V8N in P42/mnm, (100)-oriented surface, film thickness 4.3 Å; DFT-HSE06; density of states N(E) averaged over approximately E_F ± 0.2 eV: 0.843 states/eV per atom
WMo2Al in Fm-3m, V_Al^× defect, 32-site supercell, all Δμ = 0 relative to the elemental phases; SevenNet-l3i5 (machine-learned potential); formation energy: 3.0 eV
AgCuInGaSe4 in I-4, Pb substituting for Cu, 1 in 4; DFT-r2SCAN; substitutional energy: 1.3 eV
Fe2Pt3Ni3 in I4122, V_Fe^× defect, 32-site supercell, all Δμ = 0 relative to the elemental phases; DFT-r2SCAN; formation energy: 1.5 eV
K2AuSb in Cmcm, Au_K^× defect, supercell of 32 atoms; DD-r2SCANH; calculated widest DOS gap near the Fermi level E_F: 1.847 eV; calculated energy separation between the highest filled and lowest empty states: 1.847 eV
pyrochlore Lu2Sn2O7, Cd_Lu defect, 1 out of 8; DFT-PBEsol (remark: doubtful); total spin magnetic moment of the cell: 0.384 μB; max. atomic spin moment m_s: 0.023 μB
Ti2WCo3AlGe2 in Pm; optB88-vdW; calculated VBM–CBM gap: 0.0 eV
AgGaTeSe in I212121; DFT-HSE06 (remark: doubtful: it includes the strain energy of another functional's geometry); formation energy from the elements: -0.5 eV/atom
Ruddlesden-Popper Sr3Mn2O7, Fe_Mn defect, 1 out of 8; PBEsol+DMFT (remark: not the ground state); largest screened d-shell local moment in the paramagnetic phase: 3.507 μB; maximum equal-time d-shell moment: 3.685 μB
Pb4Sn4S4Te3Se in Cm; PET-OMat-S (machine-learned potential); θ_D from elastic constants: 159.8 K
ordered Hf0.5Zr0.5C in P-3m1, V_Zr^× defect (site 1 of 2), 36-site supercell, all Δμ = 0 relative to the elemental phases; DFT-r2SCAN; formation energy: 9.8 eV
Mg2PtGaO6 in R3, V_Pt^× defect, 40-site supercell, all Δμ = 0 relative to the elemental phases; DFT-HSE06 (remark: doubtful: it includes the strain energy of another functional's geometry); formation energy: 8.6 eV
Sc2IrAl in P4/mmm, (110) surface, 9.3 Å film; r2SCAN+rVV10; electron work function: 4.1 eV
Sc4Pd2Al in R-3m, (0001) surface, 7.3 Å film; WC; density of states N(E) averaged over approximately E_F ± 0.2 eV: 0.831 states/eV per atom
Ga4Al4Te3Se5 in P3m1, Sb_Se defect (site 2 of 5), 1 out of 20; DSH; calculated widest DOS gap near the Fermi level E_F: 1.010 eV; calculated energy separation between the highest filled and lowest empty states: 0.410 eV; total spin magnetic moment of the cell: 1 μB; max. atomic spin moment m_s: 0.212 μB
ordered Sc0.75Al0.25N in P2/m, V_N^× defect (site 5 of 6), 32-site supercell, all Δμ = 0 relative to the elemental phases; PET-OMat-S (machine-learned potential); formation energy: 3.9 eV
Ru3Ni2Cu in C2; DFT-r2SCAN; formation energy from the elements: 0.2 eV/atom
Co3Ni in Pmmn, (100)-oriented surface, film thickness 6.0 Å; DFT-HSE06; electron work function: 4.4 eV
ordered Ga0.5Al0.5Sb in Pca21, (110)-oriented surface, film thickness 10.6 Å; DFT-r2SCAN; calculated min. direct gap: 0.520 eV
Sc6SeS5 in C2/m, (010)-oriented surface, film thickness 5.5 Å; SG4; electron work function: 2.8 eV
Te2Se in R3m, neutral Se-on-Te antisite (3-fold site), 48-atom cell, Te-rich; r2SCAN+D3(BJ); formation energy: -0.2 eV
ordered GaAs0.75Sb0.25 in Cm; DFT-HSE06; calculated widest DOS gap near the Fermi level E_F: 0.272 eV; calculated energy separation between the highest filled and lowest empty states: 0.272 eV; vs experiment: GaAs0.75Sb0.25 (alloy, F-43m): band gap = 1.08 eV (film, 300 K, photoemission)
VSn2 in I4/mcm, (101)-oriented surface, film thickness 10.3 Å; DFT-HSE06; density of states N(E) averaged over approximately E_F ± 0.2 eV: 0.426 states/eV per atom
CsBaIrH6 in F-43m, (110)-oriented surface, film thickness 5.8 Å; DFT-r2SCAN; E_surf: 0.2 J m-2
Fe3S8 in R-3, V_S^× defect (4-fold site), 33-atom cell, S-rich growth conditions; DFT-PBEsol; formation energy: 3.7 eV
Rh5AuIn4 in P4/mmm, neutral Au vacancy, 40-atom cell, from the pure elements; DFT-PBEsol; formation energy: 1.7 eV
W2Mo2Ru10AgIr in Imm2; DFT-PBEsol; V/N: 14 Å3/atom
Y3Sc4AlN8 in P2, neutral Y vacancy (site 2 of 3), 32-atom cell, from the pure elements; PET-OMat-S (machine-learned potential); formation energy: 7.7 eV
ordered Zr0.75Ti0.25Te2 in R-3m; HSE06+D3(BJ); density of states N(E) averaged over approximately E_F ± 0.4 eV: 0.195 states/eV per atom
Zr3C2O in C2/m, F_O defect, 1 out of 6; DFT-PBEsol; density of states N(E) averaged over approximately E_F ± 0.4 eV: 0.272 states/eV per atom
TiAu2Zn2 in Cmcm, (001)-oriented surface, film thickness 6.5 Å; DFT-HSE06; electron work function: 4.4 eV
LaAu3Al3 in Pmmn; DFT-PBEsol; formation energy from the elements: -0.7 eV/atom